{"formula": "trigonal Nb2N", "sg": "P-31m, #162", "case": "V_N–C complex, the lowest of the inequivalent N sites", "xc": "RPBE on rescaled r²SCAN geometries", "remark": "not checked against measurements; the lowest interstitial has a host atom off its site, which may take a high barrier to reach; in the undisturbed crystal it would dissolve less, bind to vacancies more strongly and perhaps move faster", "log₁₀ cv for 50% C trapping at 100 °C (cv in vacancies per host atom)": -25.9, "log₁₀ cv for 50% C trapping at 400 °C (cv in vacancies per host atom)": -14.2, "log₁₀ cv for 50% C trapping at 800 °C (cv in vacancies per host atom)": -8.8}